Simulation summary

Within r2SCAN+U, interstitial Pd in BaLa8CoSi6O26 [P3] is found to have a Pd binding energy (one added atom) of -1.66 eV, an effective volume of one added palladium atom of 13.0 Å3 and a change in total magnetization of the cell upon insertion of one Pd atom of 0.00 μ_B.
A Pd_{i} center in La2MgNbO6 [No. 14] was studied in r²SCAN, where its Pd binding energy (one added atom) equals -4.02 eV, its effective volume of one added palladium atom equals 16.3 Å3 and its change in total magnetization of the cell upon insertion of one Pd atom equals -2 μ_B.
Within r²SCAN, a Pd_{i} center in Zr6C3O2 [No. 12] is found to have a Pd binding energy (one added atom) of -1.65 eV, an effective volume of one added palladium atom of 16.6 Å3 and a change in total magnetization of the cell upon insertion of one Pd atom of 0.00 μ_B.
Within r²SCAN, a Pd_{i} center in Ruddlesden–Popper Ba3Zr2O7 is found to have a Pd binding energy (one added atom) of -3.06 eV, an effective volume of one added palladium atom of 13.4 Å3 and a change in total magnetization of the cell upon insertion of one Pd atom of 0.00 μ_B.
Within r2SCAN+rVV10, a Pd_{i} center in ordered Mg0.5Cd0.5Te [No. 115] is found to have a Pd binding energy (one added atom) of -0.72 eV, an effective volume of one added palladium atom of 6.2 Å3 and a change in total magnetization of the cell upon insertion of one Pd atom of 0.00 μ_B.
A Pd_{i} center in zinc-blende indium phosphide was studied in r2SCAN+rVV10, where its Pd binding energy (one added atom) equals -0.80 eV, its effective volume of one added palladium atom equals 8.5 Å3 and its change in total magnetization of the cell upon insertion of one Pd atom equals 0.00 μ_B.
Within r2SCAN+rVV10, a Pd_{i} center in luzonite-type In0.75Ga0.25As [No. 215] is found to have a Pd binding energy (one added atom) of -0.83 eV, an effective volume of one added palladium atom of 4.3 Å3 and a change in total magnetization of the cell upon insertion of one Pd atom of 0.00 μ_B.
A Pd_{i} center in GaGe2Sb [No. 122] was studied in r2SCAN+rVV10, where its Pd binding energy (one added atom) equals -0.54 eV, its effective volume of one added palladium atom equals 12.0 Å3 and its change in total magnetization of the cell upon insertion of one Pd atom equals 0.00 μ_B.